First-principles data

With r²SCAN+rVV10, we obtain for the reaction PH2C(CH3)3(g) → PHC(CH3)3* + H* (dissociative adsorption; PHC(CH3)3 goes to the Ga atom and H to the As atom) at two bonded surface atoms (bare Ga and bare As) on GaAs(110) clean surface (periodic surface cell, 1.35 nm²) a ZPE shift of the forward reaction barrier, from the adsorbed state of -0.12 eV, a ΔZPE of the transition state relative to the separated reactants of -0.09 eV, a zero-point vibrational contribution to ΔE_ads in the pre-reaction state of 0.03 eV and a ZPE(product) − ZPE(separated reactants) of -0.02 eV.
With r²SCAN molecular dynamics, we obtain for one impact of a neutral 15 eV Ar atom on Cl-terminated Si0.5Ge0.5(100)-(2×1) (one Cl per dimer atom) (impinging along the normal, 0.1 Å off the middle of the widest gap between top atoms, lateral distances 1.85 Å to Ge sitting 1.2 Å below the top and 0.23 Å to Ge sitting 2.5 Å below the top, 0 K slab, depths referenced to the host's top atom (positive below, negative above)) (remark: one trajectory, not a mean) a distance between the projectile and the closest atom at time 245.1 fs of 4.02 Å.